Formula	Method	Atoms swapped into the seed [%]
Cu grown on Rh(100) at 410 K with a deposition rate of 0.05 ML/s	PBE hop and exchange barriers with kinetic Monte Carlo	0.0
Cu on Pd(100) at −2% strain, at 550 K and 6.2 ML/s	PBE hop and exchange barriers with kinetic Monte Carlo	3.40
Ag/Ag(100) (ε = +2%, T = 260 K, F = 0.05 ML/s)	PBE hop and exchange barriers with kinetic Monte Carlo	0.0
Au grown on Pd(100) at 365 K with a deposition rate of 0.1 ML/s	PBE hop and exchange barriers with kinetic Monte Carlo	0.0
Cu on Cu(100) at +2% strain, at 560 K and 10 ML/s	PBE hop and exchange barriers with kinetic Monte Carlo	0.0
Rh deposited on Rh(100) at 640 K at a rate of 3 ML/s	PBE hop and exchange barriers with kinetic Monte Carlo	0.0
Pd grown on Rh(100) at 330 K with a deposition rate of 0.05 ML/s	PBE hop and exchange barriers with kinetic Monte Carlo	0.0
Pd/Pd(100) (ε = +2%, T = 450 K, F = 0.2 ML/s)	PBE hop and exchange barriers with kinetic Monte Carlo	0.0